Calculated properties

| Formula | Method | Remark | Standard deviation over sites beside voids of the effective correlation energy U [eV] |
|---|---|---|---|
| interstitial O<sub>2</sub> molecule in a-InZnO with In:Zn = 1:2 | HSE06 (relaxed in HSE06) | a learned potential made the glass; not checked against measurements, and a related check on crystals missed | 0.49 |